Crystal; Space group; Theory; Result
cubic MgRhPdZn; F-43m, No. 216; r2SCAN; "elastic constant C11 210 GPa; elastic constant C12 116 GPa; elastic constant C44 85.7 GPa"
triclinic C15H7FO2; P-1, No. 2; HSE06; calculated Eg 2.77 eV
hexagonal YNb3S6; P63/mcm, No. 193; r2SCAN; "mh* (ab plane) 0.60 m_e; effective mass of holes in the c direction 0.41 m_e"
monoclinic Li3Ni4SbO8; C2/m, No. 12; r2SCAN+U; "b-axis hole effective mass 1.0 m_e; hole effective mass mh* at 10° from [100] 2.4 m_e; hole effective mass at 10 degrees from the direction perpendicular to the ab plane 4.5 m_e"
RbUOsO6; Imma; r2SCAN; "highest spin moment in any atom-centred sphere 0.99 Bohr magnetons; average spin splitting in the highest 1 eV of occupied states 0.039 eV; mean spin-splitting energy over the first 1 eV of the unoccupied bands 0.046 eV; energy of the lowest competing magnetic order relative to the lowest altermagnetic order 0.5 meV per magnetic atom"
ScHf4C3N2; R-3m; r2SCAN; "main component Vzz of the EFG tensor at Sc 0.55 ×10²¹ V/m²; η of the EFG at Sc 0.00; absolute value of eQV_zz/h at the scandium nucleus 2.92 MHz; highest Sc NQR frequency 0.625 MHz; main component Vzz of the EFG tensor at N -0.56 ×10²¹ V/m²; η of the EFG at N 0.00"
Li2TiVO4; P2/m; r2SCAN+U shifted to the HSE06 gap; "calculated excess of the optical onset over the energy gap 0.36 eV; energy at which direct absorption first reaches 10 per micrometre 1.33 eV; limiting efficiency of a 0.5-micrometre-thick solar cell based on the direct absorption spectrum 19.8 %"
tetragonal ZrMnNi6; P4/mmm, No. 123; r2SCAN; avg. Im ε_inter for λ from 800 to 2500 nm 38